Calculated properties

Q: What does binary-encounter-Bethe (BEB) theory on G0W0 levels//ωB97X-D3(BJ) give for gaseous Sb(SH)3 (name: tris(sulfanyl)antimony) (remark: not checked against measurements)?
A: The incident electron energy at maximum ionization cross section is 58 eV.

Q: What does binary-encounter-Bethe (BEB) theory on G0W0 levels//ωB97X-D3(BJ) give for gaseous ZnClI (name: chloroiodozinc) (remark: not checked against measurements)?
A: The incident electron energy at maximum ionization cross section is 66 eV.

Task: estimate the binary-encounter-Bethe (BEB) theory on G0W0 levels//ωB97X-D3(BJ) result for gaseous SiCl2I2 (name: dichlorodiiodosilane) (remark: not checked against measurements).
Answer: incident electron energy at maximum ionization cross section 60 eV

Task: estimate the binary-encounter-Bethe (BEB) theory on G0W0 levels//ωB97X-D3(BJ) result for gaseous PCl3 (name: phosphorus trichloride) (remark: not checked against measurements).
Answer: incident electron energy at maximum ionization cross section 68 eV